{"compound": "ordered Ge0.75Si0.25", "space_group": "P-4m2, #115", "system": "[100]–[001] shear strain: +4.5%", "method": "PBE", "total energy per atom referenced to zero strain [meV atom⁻¹]": 8.642, "shear stress component [GPa]": 2.647}
{"compound": "Li6Hf2O7", "space_group": "C2/c, #15", "system": "+3% biaxial strain parallel to (001), zero out-of-plane strain", "method": "PBE", "total energy per atom referenced to zero strain [meV atom⁻¹]": 15.15, "average in-plane stress (tensile positive) [GPa]": 7.689}
{"compound": "ordered Hf0.25Ti0.75O2", "space_group": "C222, #21", "system": "+4.5% isotropic strain within the (010) plane", "method": "GFN1-xTB (tight binding)", "total energy per atom referenced to zero strain [meV atom⁻¹]": 24.64, "average in-plane stress (tensile positive) [GPa]": 7.919}
{"compound": "C", "space_group": "Fd-3m, #227", "system": "+3% isotropic strain within the (001) plane", "method": "AIREBO (force field)", "total energy per atom referenced to zero strain [meV atom⁻¹]": 34.58, "average in-plane stress (tensile positive) [GPa]": 30.49}
{"compound": "ordered AlP0.5As0.5", "space_group": "R3m, #160", "system": "-3.6% isotropic strain within the (11-20) plane", "method": "PBE+D4", "total energy per atom referenced to zero strain [meV atom⁻¹]": 29.38, "average in-plane stress (tensile positive) [GPa]": -6.150}
{"compound": "SnSSe", "system": "ultrathin sheet, biaxially strained in plane by +2.4%", "method": "PET-MAD-S 1.6+D3(BJ) (machine-learned potential)", "total energy per atom referenced to zero strain [meV atom⁻¹]": 12.81, "average in-plane stress σ2D (+ tensile, − compressive) [N/m]": 2.014}
{"compound": "MgScGaO4", "space_group": "R3m, #160", "system": "+1.5% isotropic strain within the (0001) plane", "method": "SevenNet-l3i5 (machine-learned potential)", "total energy per atom referenced to zero strain [meV atom⁻¹]": 4.056, "average in-plane stress (tensile positive) [GPa]": 3.588}
{"compound": "WMoRuO9", "space_group": "P4mm, #99", "system": "+2% biaxial strain parallel to (110), zero out-of-plane strain", "method": "PET-OMat-S (machine-learned potential)", "total energy per atom referenced to zero strain [meV atom⁻¹]": 10.48, "average in-plane stress (tensile positive) [GPa]": 5.760}
{"compound": "Ta2O5", "space_group": "Pmmn, #59", "system": "+0.75% axial strain in the [010] direction", "method": "PET-OMAD-S (machine-learned potential)", "remark": "doubtful", "total energy per atom referenced to zero strain [meV atom⁻¹]": 0.577, "uniaxial stress (tension positive) [GPa]": 1.825}
{"compound": "LiAgSe", "space_group": "P4/nmm, #129", "system": "+2% biaxial strain parallel to (001), zero out-of-plane strain", "method": "PBE", "total energy per atom referenced to zero strain [meV atom⁻¹]": 4.452, "average in-plane stress (tensile positive) [GPa]": 1.845}
{"compound": "Ag2CuIn3Sn2", "space_group": "Pm, #6", "system": "[010]–[100] shear strain: +2.25%", "method": "PET-OMAD-S (machine-learned potential)", "total energy per atom referenced to zero strain [meV atom⁻¹]": 0.471, "shear stress component [GPa]": 0.326}
{"compound": "EuCdZnP2", "space_group": "P3m1, #156", "system": "+3% isotropic strain within the (11-20) plane", "method": "MACE-MPA-0 (machine-learned potential)", "total energy per atom referenced to zero strain [meV atom⁻¹]": 12.67, "average in-plane stress (tensile positive) [GPa]": 2.966}
{"compound": "WNbSe2Te2", "space_group": "P3m1, #156", "system": "-1.6% isotropic strain within the (0001) plane", "method": "rev-vdW-DF2", "total energy per atom referenced to zero strain [meV atom⁻¹]": 6.677, "average in-plane stress (tensile positive) [GPa]": -2.711}
{"compound": "Lu4AlNbO10", "space_group": "Cc, #9", "system": "+3% isotropic strain within the (001) plane", "method": "PBE", "remark": "doubtful", "total energy per atom referenced to zero strain [meV atom⁻¹]": 12.12}
{"compound": "BaFe2P2O8", "space_group": "P-1, #2", "system": "+0.8% axial strain in the [010] direction", "method": "SevenNet-l3i5 (machine-learned potential)", "remark": "doubtful", "total energy per atom referenced to zero strain [meV atom⁻¹]": 0.260, "uniaxial stress (tension positive) [GPa]": 0.839}
{"compound": "Ru3Ir5", "space_group": "Amm2, #38", "system": "+2.4% isotropic strain within the (001) plane", "method": "r2SCAN", "total energy per atom referenced to zero strain [meV atom⁻¹]": 33.23, "average in-plane stress (tensile positive) [GPa]": 15.41}
{"compound": "Fe2CoNi", "space_group": "P2/m, #10", "system": "-2.4% biaxial strain parallel to (100), zero out-of-plane strain", "method": "EAM (force field)", "total energy per atom referenced to zero strain [meV atom⁻¹]": 17.04, "average in-plane stress (tensile positive) [GPa]": -10.57}
{"compound": "ordered Sn0.25Ge0.125Si0.625", "space_group": "Cm, #8", "system": "-2% axial strain in the [100] direction", "method": "MACE-MPA-0 (machine-learned potential)", "total energy per atom referenced to zero strain [meV atom⁻¹]": 2.743, "uniaxial stress (tension positive) [GPa]": -1.820}
{"compound": "WTi3O8", "space_group": "Cm", "system": "-1.6% biaxial strain in the (001) plane", "method": "MACE-MPA-0 (machine-learned potential)", "total energy per atom referenced to zero strain [meV atom⁻¹]": 3.856, "average in-plane stress (tensile positive) [GPa]": -3.138}
{"compound": "MgZn6O7", "space_group": "R3m", "system": "+3% biaxial strain in the (0001) plane", "method": "SevenNet-0+D3(BJ) (machine-learned potential)", "total energy per atom referenced to zero strain [meV atom⁻¹]": 15.28, "average in-plane stress (tensile positive) [GPa]": 6.621}
{"compound": "Pt4SSe4Te3", "space_group": "Pm", "system": "+2.4% shear strain between [010] and [001]", "method": "r²SCAN+D3(BJ)", "total energy per atom referenced to zero strain [meV atom⁻¹]": 1.205, "shear stress component [GPa]": 0.727}
{"compound": "In", "space_group": "I4/mmm, #139", "system": "+3.6% biaxial strain parallel to (001), zero out-of-plane strain", "method": "PBE", "remark": "doubtful", "total energy per atom referenced to zero strain [meV atom⁻¹]": 15.11}
{"compound": "ordered Zr0.5Ti0.5O2", "space_group": "Cm, #8", "system": "+2.4% biaxial strain parallel to (010), zero out-of-plane strain", "method": "PET-MAD-S 1.6 (machine-learned potential)", "total energy per atom referenced to zero strain [meV atom⁻¹]": 17.17, "average in-plane stress (tensile positive) [GPa]": 8.033}
{"compound": "RuNiAl2", "space_group": "P4/mmm, #123", "system": "-1% isotropic strain within the (110) plane", "method": "PET-MAD-S 1.6 (machine-learned potential)", "total energy per atom referenced to zero strain [meV atom⁻¹]": 3.173, "average in-plane stress (tensile positive) [GPa]": -4.135}